The reaction MoO2Cl2 → MoOCl2* + O* on bare cubic TaN(100), distorted (surface cell area 1.54 nm²) was studied in r2SCAN+rVV10 (remark: its electronic state is in doubt; other bonds change too; the ideal slab's distortion is peculiar to this cell; the saddle may be that of another motion), where its q_B(reacting Mo, TS) from Bader charge analysis equals 1.08 e and its q_B(reacting O, TS) from Bader charge analysis equals -0.98 e.
Within r2SCAN+rVV10, polar orthorhombic ZrO2 (space group 29) with cation-site Ca at 3.12% and compensating O vacancies on 1.56% of the O sublattice ((001) layer strained biaxially by 0%, random alloy modelled by a single Zr31CaO63 SQS, no domain walls, long axis as 1 and polarization direction as 3, fluorite taken as the nonpolar reference) (remark: not checked against measurements) is found to have a piezoelectric tensor component e33 of -1.49 C/m2, a piezoelectric tensor component e31 of -1.33 C/m2, a piezoelectric tensor component e32 of -1.85 C/m2, a piezoelectric tensor component e15 of -0.21 C/m2 and a piezoelectric tensor component e24 of 0.68 C/m2.
An O atom (bonded to 1 In and 2 Zn; to 2 In and 2 Zn without the defect; 2.83 Å from the defect) at an O vacancy (charge +2; the missing O was bonded to 4 Zn; nearest metals Zn at 2.4 Å, Zn at 2.5 Å, Zn at 2.6 Å, Zn at 2.6 Å and Zn at 3.3 Å) in amorphous indium zinc oxide with an atomic In:Zn ratio of 1:3 was studied in LAK on r2SCAN geometries (remark: such values missed their lab check; a learned potential made the glass; includes a lasting rearrangement of the glass), where its ¹⁷O quadrupolar coupling constant C_Q equals 3.20 MHz.
the reaction IrH(PF3)* → Ir(PF3)* + H* on Si-terminated IrSi(011) (axes b < a < c) was studied in rev-vdW-DF2 (remark: this method missed its lab check), where its forward activation barrier from the adsorbed reactant equals 0.85 eV.
Within BEEF-vdW on rescaled rev-vdW-DF2 geometries, Br in place of one Ru atom 0.7 Å below the Ru(10-10) surface (Br relaxes off the site) (remark: the same calculation in rev-vdW-DF2 missed its lab check on pure metals) is found to have a substitution energy ΔE_sub (Br source: HBr gas minus 0.5 H2, Ru sink: solid Ru) of -0.57 eV and a segregation energy E_seg with respect to the same type of site at a depth of 4.6 Å (negative if this site is favoured) of -5.01 eV.
a single Ir adatom on Al(111) was studied in transition-state theory on PBEsol (remark: the same calculation in r2SCAN+rVV10 missed its lab check on barriers; the adatom is metastable, as it's lower once it enters or rearranges the surface; the prefactor is assumed, and may be tenfold off), where its rate constant k_ex(25 °C) per path for exchange with a surface atom equals 3.8e+09 s⁻¹, its rate constant k_ex(100 °C) per path for exchange with a surface atom equals 2.1e+10 s⁻¹, its rate constant k_ex(250 °C) per path for exchange with a surface atom equals 1.6e+11 s⁻¹ and its rate constant k_ex(400 °C) per path for exchange with a surface atom equals 5.3e+11 s⁻¹.
An O atom (neighbours Ga at 2.00 Å (which has 5 O), In at 2.15 Å (4 O), In at 2.28 Å (6 O), In at 2.41 Å (6 O); 3.18 Å from the defect) at an O vacancy (charge +1; the missing O was bonded to 2 In and 1 Ga; nearest metals In at 1.7 Å, In at 2.1 Å, Ga at 2.1 Å, Ga at 3.2 Å and Zn at 3.4 Å) in amorphous indium gallium zinc oxide with an atomic ratio of In:Ga:Zn = 2:1:2 was studied in DFT-r2SCAN (remark: not checked against measurements; a learned potential made the glass; it may ionize in a larger cell; this form is never the stable one in HSE06), where its one-third of the trace of the ¹⁷O hyperfine tensor equals -53.3 MHz, its principal ¹⁷O HFCC (smallest in magnitude) equals -41.2 MHz, its principal value of A(¹⁷O) with the second-largest magnitude equals -41.4 MHz and its principal ¹⁷O HFCC (largest in magnitude) equals -77.2 MHz.
Within r2SCAN ΔSCF on HSE06 geometries, a C atom (bonded to 1 C at 1.57 Å and 3 Si at 1.92 to 1.95 Å; 1.6 Å from the defect's centre; 1.3 Å into the 4H-SiC from the interface at the Si face (0001) of 4H-SiC) at a C dangling bond (backed by three C, a C on a Si site of the top layer) (charge 0; spin moment 1 μB; 1.1 Å into the 4H-SiC from the interface at the Si face (0001) of 4H-SiC) in a stack of model 4 of a 4H-SiC slab with SiO2-covered polar surfaces (remark: atoms' shifts narrowly missed their lab check; one small model of the interface; the mean of any spin-split line) is found to have a ΔBE (C 1s, same atom, with defect minus without) of 0.14 eV.